DFT results

We ran r2SCAN+rVV10 on a single Ru adatom on the Mo_0.75Al_0.25 top layer of Mo(110) (remark: the added element's arrangement is assumed) and found that its nearest Mo neighbor distance in the transition-state geometry of the most favorable hop is 2.21 Å, its Δz from the clean surface's topmost atom, at the saddle point of the hop with the lowest activation energy is 1.61 Å, its q$_{Bader}$ at the saddle point of the easiest hop is -0.99 e and its absolute Hirshfeld spin moment of the adatom at the saddle point of the easiest hop is 0.00 μB.